Calculated properties

the conversion of the adsorbed copper complex Cu(dmap)2 into Cu(CH3N(CH3)CH2CH(CH2)O)(dmap)* + H* on Al-terminated θ-CuAl2(001) bearing 5.5 C2H5 per nm² (1.83 nm² cell, dmap: 1-dimethylamino-2-propoxide) was studied in harmonic transition-state theory on RPBE//rev-vdW-DF2 (remark: the surface itself rearranges; the layer rearranges into a higher form than its reference, and a lower one may exist; an adsorbed state may be short-lived; it may split as it lands; may be too fast, as any rise to the separated fragments isn't counted; the reactant is unbound in this method, so this means little), where its log10 k_fwd (s⁻¹) at 200 °C equals -0.5, its log10 k_fwd (s⁻¹) at 300 °C equals 2.0 and its log10 k_fwd (s⁻¹) at 400 °C equals 3.7. the reaction Ni(cyclo[C(CHCH3)CHCHCHCH])(EtCp)* → Ni(EtCp)* + cyclo[C(CHCH3)CHCHCHCH]* on Ni(111) was studied in harmonic transition-state theory on r²SCAN+rVV10//rev-vdW-DF2 (remark: the same calculation in rev-vdW-DF2 missed its lab check on barriers; its magnetic state may differ from rev-vdW-DF2's; an adsorbate's ring lies on the surface, and has nearly left its metal), where its log10 k_fwd (s⁻¹) at 200 °C equals 7.8, its log10 k_fwd (s⁻¹) at 300 °C equals 8.8 and its log10 k_fwd (s⁻¹) at 400 °C equals 9.5. Within harmonic transition-state theory on optB88-vdW//rev-vdW-DF2, the reaction Ta((CH3)3CN)(N(CH3)2)* → Ta(N(CH3)2)* + (CH3)3CN* on Al-terminated Al3Ta(110) precovered with 17.2 Al per nm² (slab cell with a surface area of 1.4 nm²) (remark: the same calculation in rev-vdW-DF2 missed its lab check on clean surfaces' barriers; the surface itself rearranges; the barrier may be too high, as the path starts above the reactants' lowest state; the saddle has no imaginary mode on a rigid slab; a lower path, on which other bonds change too, may exist) is found to have a log10 k_fwd (s⁻¹) at 200 °C of 4.6, a log10 k_fwd (s⁻¹) at 300 °C of 6.0 and a log10 k_fwd (s⁻¹) at 400 °C of 7.0. the reaction Rh(CH2CHCHCH2)(Cp)* → Rh(Cp)* + CH2CHCHCH2* on Rh(111) precovered with 5.7 NH per nm² (slab cell with a surface area of 1.57 nm²) was studied in harmonic transition-state theory on optB88-vdW//rev-vdW-DF2 (remark: the same calculation in rev-vdW-DF2 missed its lab check on clean surfaces' barriers; an adsorbate's ring lies on the surface, and has nearly left its metal; an adsorbed state may be short-lived; the barrier may be too high, as the path starts above the reactants' lowest state; the saddle has no imaginary mode on a rigid slab; DFT didn't follow the whole path; may be too fast, as any rise to the separated fragments isn't counted), where its log10 k_fwd (s⁻¹) at 200 °C equals 4.4, its log10 k_fwd (s⁻¹) at 300 °C equals 5.9 and its log10 k_fwd (s⁻¹) at 400 °C equals 7.0.